Computed values

According to HSE06, Na₂CN₂ (#12) ((001)-plane biaxial strain: +2%) has a volume of 13 Å³/atom. At the BEEF-vdW level, Y₂ScInN (#123) shows an elastic constant C33 of 170.7 GPa, an elastic constant C44 of 73.82 GPa, a Poisson's ratio (Hill average) of 0.204, a longitudinal speed of sound in a polycrystal of 5.686 km/s, a transverse speed of sound in a polycrystal of 3.466 km/s and an elastic Debye temperature of 413.0 K. According to PBEsol, IrNi₅ (#65) (in the CoNi₅ lattice) has a theoretical band gap of 0.0 eV. According to HSE06, Au₃SiTe₄ (#121) (remark: doubtful: it includes the strain energy of another functional's geometry) has a formation energy of -0.1 eV/atom. At the TASK level, L12 TiCo₃ (#221) (uniaxially strained by -1.5% along [111]) (remark: doubtful) shows a theoretical band gap of 0.0 eV. According to PET-OMat-S (machine-learned potential), TiNb3Co7Al (R3m) has a volume of 13 Å³/atom. According to r²SCAN, Mo₃Co₂Cu₃ (#155) (remark: doubtful: a missing or small moment may come from starting with too little spin, or none) has a volume of 13 Å³/atom. According to rVV10, β-KrF₂ (#136) (under 4 GPa) has a hole mass (harmonic mean over directions) of 1.637 m_e. At the r2SCAN+rVV10 level, Nb₃MoSe₂Te₆ (#156) (uniaxially strained by -0.5% along [1-100]) shows a density of states within about 0.4 eV of the Fermi level of 0.642 states/eV per atom, an energy relative to the unstrained cell of 0.233 meV/atom and a uniaxial stress, positive in tension of -0.496 GPa. At the r²SCAN level, ZrCoGe (#62) ((001)-plane biaxial strain: +0.5%) shows a longest distance from Zr to its first shell of neighbours of 3.490 Å and a strain normal to the (001) plane of -0.429 %. According to LDA, Zr2VN3 (Immm) (+1% uniaxial strain along [100], other dimensions held) has a density of states within about 0.2 eV of the Fermi level of 0.541 states/eV per atom, a spin polarisation near the Fermi level of 29.90 % and a largest spin moment on one atom of 1.258 μB. At the r²SCAN level, Mg₂ScHg (#139) shows a density of states within about 0.2 eV of the Fermi level of 0.368 states/eV per atom. According to PBEsol, Ba3NbFe2S9 (P-3m1) (at 0.5 GPa) has a net magnetic moment of 0.4 μB/atom. At the r²SCAN level, LaAuZnSb₂ (#156) (in the LaAuZnAs₂ lattice) shows a density of states within about 0.2 eV of the Fermi level of 0.081 states/eV per atom. According to r²SCAN, CrCu2ZnN (P4/mmm) has a density of states within about 0.2 eV of the Fermi level of 0.356 states/eV per atom, a spin polarisation near the Fermi level of 10.26 % and a largest spin moment on one atom of 2.734 μB. At the HSE06 level, B₅Al₃PSb₇ (#25) (remark: doubtful) shows a theoretical smallest direct gap of 0.356 eV. According to GFN1-xTB (tight binding), simple cubic Si ((001)-plane biaxial strain: +2.25%) has a density of states within about 0.2 eV of the Fermi level of 0.647 states/eV per atom, a mean Fermi velocity of 7.949 10⁵ m/s, an energy relative to the unstrained cell of 12.19 meV/atom and a mean in-plane stress, positive in tension of 4.927 GPa. According to r2SCAN+rVV10, YNiAl₄Sn₂ (#166) has a formation energy of -0.4 eV/atom. At the EAM (force field) level, Zr₅Ti₃Co₂Ag₆ (#107) shows a volume of 18 Å³/atom. At the r2SCAN50 level, InGaAl8As4P6 (Pm) (+0.75% biaxial strain in the (001) plane) shows a theoretical band gap of 4.3 eV. According to PBEsol, Pd₂AgCu₃ (#123) has a volume of 13 Å³/atom. According to r²SCAN, PdHg2 (C2/m) has a mean distance from the Hg site to its 12 nearest neighbours of 3.111 Å. According to MACE-MPA-0 (machine-learned potential), HfZrPt₁₂In₂ (#139) has a shear modulus (Hill average) of 78.71 GPa, a Young's modulus (Hill average) of 210.1 GPa, an elastic constant C11 of 335.4 GPa, an elastic constant C12 of 133.5 GPa, an elastic constant C13 of 169.8 GPa and an elastic constant C33 of 288.1 GPa. At the LDA level, C₁₃H₁₂N₂O₂ (#2) ((001)-plane biaxial strain: +0.8%) shows a hole mass (harmonic mean over directions) of 5.334 m_e.